We ran RPBE on rescaled PBEsol geometries on the A step (close-packed, with a square microfacet) on the N-ended (111) surface of TiN in Fm-3m (unreconstructed, one layer high) (remark: not checked against measurements; a single point with large forces left, so relaxing it would change the energy; the unreconstructed terrace may be unstable against steps; fitted to a few narrow terraces) and found that its step-step interaction coefficient A (energy per unit length A/w², terrace width w) is 1766 meV Å.

We ran DFT (PBEsol) on the step along [011] on the (100) surface of Pt in Fm-3m (unreconstructed, one layer high) (remark: not checked against measurements; not converged with the slab's thickness or the k-mesh; fitted to a few narrow terraces) and found that its step-step interaction coefficient A (energy per unit length A/w², terrace width w) is 678 meV Å.

We ran DFT (PBEsol) on the step running along the [3-31] direction on the (110) facet of molybdenum disilicide (MoSi2) (C11b structure, unreconstructed, one-layer-high step edge) (remark: not checked against measurements; fitted to a few narrow terraces) and found that its step-step interaction coefficient A (energy per unit length A/w², terrace width w) is 359 meV Å.